Simulation summary

gas-phase ligand exchange Ni(tmeda)Cl2 + Al(C2H5)3 → Ni(tmeda)(C2H5)Cl + Al(C2H5)2Cl, tmeda: tetramethylethylenediamine by collision-limit rate theory on ωB97M-V//ωB97X-D3(BJ) (remark: not checked against measurements; no saddle was found, and the real rate may be far lower; a ground state's spin is unsure) => log10 of an upper bound on the reaction probability per collision (100 °C, high-pressure limit) -2.9, log10 of an upper bound on the reaction probability per collision (200 °C, high-pressure limit) -2.2, log10 of an upper bound on the reaction probability per collision (300 °C, high-pressure limit) -1.8, log10 of an upper bound on the reaction probability per collision (400 °C, high-pressure limit) -1.5
the gas-phase ligand exchange Zr(CH3)Cl3 + Al(CH3)3 → Zr(CH3)2Cl2 + Al(CH3)2Cl by collision-limit rate theory on ωB97M-V//ωB97X-D3(BJ) (remark: not checked against measurements; no saddle was found, and the real rate may be far lower) => log10 of an upper bound on the reaction probability per collision (100 °C, high-pressure limit) -2.5, log10 of an upper bound on the reaction probability per collision (200 °C, high-pressure limit) -1.8, log10 of an upper bound on the reaction probability per collision (300 °C, high-pressure limit) -1.3, log10 of an upper bound on the reaction probability per collision (400 °C, high-pressure limit) -1.0